PBE+U run on EuNi9As5 (P63/mmc) finished: formation enthalpy = -0.4 eV/atom
RPBE run on AlCu3 (Pmm2) (remark: doubtful: it includes the strain energy of another functional's geometry) finished: formation enthalpy = -0.1 eV/atom; vs measured: AlCu3 (phase not stated): formation enthalpy = -16.8 kcal/mol, or -0.182 eV/atom (298 K)
PET-OMAD-S (machine-learned potential) run on Cu2TaNbS6 (Pmc21) finished: formation enthalpy = -0.8 eV/atom
vdW-DF-cx run on Mo4SeS7 (Cm) (remark: doubtful: it includes the strain energy of another functional's geometry) finished: formation enthalpy = -1.0 eV/atom
rev-vdW-DF2 run on GeSb2Se4 (I-4m2) finished: formation enthalpy = -0.2 eV/atom
DFT (PBE) run on Si3Sb4 (P63/m) finished: formation enthalpy = 0.4 eV/atom
r2SCAN+rVV10 run on Sc2AlGaN4 (P-1), 80% unlike-species pairs, P-1 ordering (remark: doubtful: it includes the strain energy of another functional's geometry) finished: formation enthalpy = -1.5 eV/atom
SevenNet-l3i5 (machine-learned potential) run on SnSi2Ge3 (I-4m2) finished: formation enthalpy = 0.0 eV/atom